1. PdAu2Bi4 in C2/m: r2SCAN+rVV10 elastic modulus c$_{44}$ 20.2 GPa, elastic modulus c$_{55}$ 24.1 GPa, elastic modulus c$_{66}$ 20.8 GPa, elastic modulus c$_{15}$ -12.6 GPa, elastic modulus c$_{25}$ -2.3 GPa, elastic modulus c$_{35}$ 1.2 GPa
2. FePt6Zn5 in Immm: r²SCAN elastic modulus c$_{44}$ 91.7 GPa, elastic modulus c$_{55}$ 108 GPa, elastic modulus c$_{66}$ 86.4 GPa
3. C$_{10}$H$_{16}$Br$_6$In$_2$P$_2$ in No. 6: r2SCAN+rVV10 elastic modulus c$_{46}$ 0.3 GPa
4. Mg$_3$Zr$_5$ in No. 25: r²SCAN elastic modulus c$_{11}$ 120 GPa, elastic modulus c$_{12}$ 20.8 GPa, elastic modulus c$_{13}$ 63.4 GPa, elastic modulus c$_{22}$ 128 GPa, elastic modulus c$_{23}$ 60.5 GPa, elastic modulus c$_{33}$ 75.8 GPa
5. TiCu$_4$ZnIn$_2$ in No. 123: r²SCAN elastic modulus c$_{11}$ 192 GPa, elastic modulus c$_{12}$ 56.3 GPa, elastic modulus c$_{13}$ 109 GPa, elastic modulus c$_{33}$ 138 GPa, elastic modulus c$_{44}$ 63.7 GPa, elastic modulus c$_{66}$ 31.2 GPa
6. AgBi$_6$O$_4$(AsO$_4$)$_4$ in No. 2: r²SCAN elastic modulus c$_{24}$ 1.5 GPa, elastic modulus c$_{25}$ 1.3 GPa, elastic modulus c$_{26}$ 0.6 GPa, elastic modulus c$_{34}$ 5.5 GPa, elastic modulus c$_{35}$ -0.6 GPa, elastic modulus c$_{36}$ 5.9 GPa
7. Zn4InAs3 in R-3m: r²SCAN elastic modulus c$_{11}$ 103 GPa, elastic modulus c$_{12}$ 36.0 GPa, elastic modulus c$_{13}$ 20.3 GPa, elastic modulus c$_{33}$ 54.8 GPa, elastic modulus c$_{44}$ 15.5 GPa, elastic modulus c$_{14}$ 6.6 GPa
8. Ti$_3$CoIr$_2$GaAl$_2$ in No. 38: r²SCAN elastic modulus c$_{11}$ 286 GPa, elastic modulus c$_{12}$ 114 GPa, elastic modulus c$_{13}$ 110 GPa, elastic modulus c$_{22}$ 315 GPa, elastic modulus c$_{23}$ 161 GPa, elastic modulus c$_{33}$ 308 GPa
9. RhTeS in P213: r²SCAN elastic modulus c$_{11}$ 205 GPa, elastic modulus c$_{12}$ 63.4 GPa, elastic modulus c$_{44}$ 44.2 GPa
10. NiSc7Br12 in R-3: r2SCAN+rVV10 elastic modulus c$_{11}$ 62.7 GPa, elastic modulus c$_{12}$ 17.4 GPa, elastic modulus c$_{13}$ 16.1 GPa, elastic modulus c$_{33}$ 63.6 GPa, elastic modulus c$_{44}$ 21.0 GPa, elastic modulus c$_{14}$ 2.8 GPa
11. Ba$_2$Al$_2$Bi$_3$ in No. 12: r2SCAN+rVV10 elastic modulus c$_{44}$ 16.3 GPa, elastic modulus c$_{55}$ 19.3 GPa, elastic modulus c$_{66}$ 12.2 GPa, elastic modulus c$_{15}$ 4.6 GPa, elastic modulus c$_{25}$ -4.5 GPa, elastic modulus c$_{35}$ -1.2 GPa
12. C$_{21}$H$_{18}$O$_7$ in No. 1: r2SCAN+rVV10 elastic modulus c$_{45}$ 2.1 GPa, elastic modulus c$_{46}$ 1.4 GPa, elastic modulus c$_{56}$ 2.1 GPa
13. Rb$_5$AuCl$_4$ in No. 139: r2SCAN+rVV10 elastic modulus c$_{11}$ 27.3 GPa, elastic modulus c$_{12}$ 20.0 GPa, elastic modulus c$_{13}$ 4.1 GPa, elastic modulus c$_{33}$ 43.7 GPa, elastic modulus c$_{44}$ 4.0 GPa, elastic modulus c$_{66}$ 19.5 GPa
14. VMo$_4$Rh$_5$ in No. 47: r²SCAN elastic modulus c$_{11}$ 558 GPa, elastic modulus c$_{12}$ 189 GPa, elastic modulus c$_{13}$ 98.1 GPa, elastic modulus c$_{22}$ 474 GPa, elastic modulus c$_{23}$ 191 GPa, elastic modulus c$_{33}$ 552 GPa
15. Ca$_2$MgN$_2$ in No. 14: r²SCAN elastic modulus c$_{11}$ 103 GPa, elastic modulus c$_{12}$ 32.2 GPa, elastic modulus c$_{13}$ 42.6 GPa, elastic modulus c$_{22}$ 150 GPa, elastic modulus c$_{23}$ 60.5 GPa, elastic modulus c$_{33}$ 141 GPa
16. BaAu$_2$(SO$_4$)$_4$ in No. 12: r²SCAN elastic modulus c$_{46}$ 7.7 GPa